Calculated properties

With r²SCAN+U, with HSE06's ε∞, we obtain for Na2MgMnF6 (R3) a static ε_r of 6. Calculations on Al6SiTe3O20 (Cmmm) with HSE yield a calculated smallest direct gap of 3.72 eV.